Simulation summary

* wurtzite AlN with Ca on 16.7% of the cation sites and Si on 16.7% of the cation sites, (0001) film at -1% biaxial strain, one quasi-random Al32Ca8Si8N48 cell, uniform polarization reversal through the layered hexagonal structure: LDA (remark: the same calculation in r2SCAN+rVV10 missed its lab check; real films switch at far lower fields) theoretical intrinsic coercivity from the steepest slope of the polarization-reversal path, forward 46.7 MV/cm, Ec,int from the path's maximum slope, backward direction 49.5 MV/cm
* wurtzite AlN with Mg on 18.8% of the cation sites and compensating vacancies on 6.25% of the N sites, stress-free, one quasi-random Al39Mg9N45 cell, uniform polarization reversal through the layered hexagonal structure: r²SCAN (remark: the same calculation in r2SCAN+rVV10 missed its lab check; real films switch at far lower fields) theoretical intrinsic coercivity from the steepest slope of the polarization-reversal path, forward 18.6 MV/cm, Ec,int from the path's maximum slope, backward direction 19.4 MV/cm
* polar Pca2₁ phase of ZrO2 with 3.12 cat.% Si and 3.12 cat.% Ti, stress-free, one quasi-random Zr30SiTiO64 cell, uniform polarization reversal with oxygen crossing the cation planes, through Pbcm: r2SCAN+rVV10 (remark: this method missed its lab check; the polar phase is strongly distorted; real films switch at far lower fields) theoretical intrinsic coercivity from the steepest slope of the polarization-reversal path, forward 31.1 MV/cm, Ec,int from the path's maximum slope, backward direction 13.3 MV/cm
* wurtzite-type GaN with strontium substituted on 8.33% and hafnium on 8.33% of the cation sites, stress-free, one quasi-random Ga40Sr4Hf4N48 cell, uniform polarization reversal through the layered hexagonal structure: PBEsol (remark: the same calculation in r2SCAN+rVV10 missed its lab check; real films switch at far lower fields) theoretical intrinsic coercivity from the steepest slope of the polarization-reversal path, forward 32.7 MV/cm, Ec,int from the path's maximum slope, backward direction 29.4 MV/cm
* polar Pca2₁ phase of Hf0.5Zr0.5O2 with 6.25 cat.% Mg and 6.25 cat.% W, stress-free, one quasi-random Hf14Zr14Mg2W2O64 cell, uniform polarization reversal with the polar and spacer layers swapping roles: r²SCAN (remark: the same calculation in r2SCAN+rVV10 missed its lab check; another path to the same state is lower; real films switch at far lower fields) theoretical intrinsic coercivity from the steepest slope of the polarization-reversal path, forward 15.8 MV/cm, Ec,int from the path's maximum slope, backward direction 9.2 MV/cm
* w-AlN:Y with Y at 8.33% of cation sites, (0001) film at 0% biaxial strain, one quasi-random Al44Y4N48 cell, uniform polarization reversal through the layered hexagonal structure: r²SCAN (remark: the same calculation in r2SCAN+rVV10 missed its lab check; real films switch at far lower fields) theoretical intrinsic coercivity from the steepest slope of the polarization-reversal path, forward 34.7 MV/cm, Ec,int from the path's maximum slope, backward direction 34.6 MV/cm
* w-GaN:In with In at 16.7% of cation sites, (0001) film at -1% biaxial strain, one quasi-random Ga40In8N48 cell, uniform polarization reversal through the layered hexagonal structure: r²SCAN (remark: the same calculation in r2SCAN+rVV10 missed its lab check; real films switch at far lower fields) theoretical intrinsic coercivity from the steepest slope of the polarization-reversal path, forward 46.0 MV/cm, Ec,int from the path's maximum slope, backward direction 46.1 MV/cm
* polar orthorhombic HfO2 (space group 29) with cation-site Sc at 6.25% and compensating O vacancies on 1.56% of the O sublattice, (111) film at 0% biaxial strain, one quasi-random Hf30Sc2O63 cell, uniform polarization reversal through the tetragonal structure: LDA (remark: the same calculation in r2SCAN+rVV10 missed its lab check; real films switch at far lower fields) theoretical intrinsic coercivity from the steepest slope of the polarization-reversal path, forward 15.4 MV/cm, Ec,int from the path's maximum slope, backward direction 14.7 MV/cm
* polar orthorhombic HfO2 (space group 29) with cation-site Sr at 6.25% and compensating O vacancies on 3.12% of the O sublattice, (111) film at 0% biaxial strain, one quasi-random Hf30Sr2O62 cell, uniform polarization reversal with the polar and spacer layers swapping roles: r2SCAN+rVV10 (remark: this method missed its lab check; real films switch at far lower fields) theoretical intrinsic coercivity from the steepest slope of the polarization-reversal path, forward 8.2 MV/cm, Ec,int from the path's maximum slope, backward direction 4.1 MV/cm
* w-ZnO with 4.17% Se on the anion sublattice, stress-free, Zn48O46Se2 cell, uniform polarization reversal through the layered hexagonal structure: r2SCAN+rVV10 (remark: this method missed its lab check; real films switch at far lower fields) theoretical intrinsic coercivity from the steepest slope of the polarization-reversal path, forward 21.8 MV/cm, Ec,int from the path's maximum slope, backward direction 21.8 MV/cm
* noncentrosymmetric orthorhombic Pca2₁ polymorph of ZrO2, (101) film at 0% biaxial strain, uniform polarization reversal through the tetragonal structure: r2SCAN+rVV10 (remark: this method missed its lab check; real films switch at far lower fields) theoretical intrinsic coercivity from the steepest slope of the polarization-reversal path, forward 11.3 MV/cm, Ec,int from the path's maximum slope, backward direction 11.2 MV/cm
* polar orthorhombic (Pca21) Hf0.5Zr0.5O2, (101) film at +2% biaxial strain, one quasi-random Hf16Zr16O64 cell, uniform polarization reversal with the polar and spacer layers swapping roles: r2SCAN+rVV10 (remark: this method missed its lab check; another path to the same state is lower; real films switch at far lower fields) theoretical intrinsic coercivity from the steepest slope of the polarization-reversal path, forward 16.6 MV/cm, Ec,int from the path's maximum slope, backward direction 15.9 MV/cm